Calculated properties

We ran RPBE on Al_6 on bare CoSi$_{2}$(111) terminated by a Si-Co-Si trilayer (putative global minimum, unreacted with the surface) (remark: the same calculation in r2SCAN+rVV10 missed its lab check; a larger cell may hold a lower, longer shape) and found that its −E$_{form}$ per atom of the adsorbed cluster, relative to isolated adatoms (positive = stable) is -0.43 eV, its reaction energy for cluster(N) → cluster(N−1) + isolated adatom, all adsorbed is -0.28 eV, its E/atom above the bulk metal is -0.23 eV, its per-atom atomisation energy of the adsorbed cluster into gas-phase atoms, leaving the clean slab is 3.38 eV, its splitting energy into 4-atom + 2-atom adsorbed clusters is -0.24 eV and its splitting energy into 3-atom + 3-atom adsorbed clusters is -0.04 eV.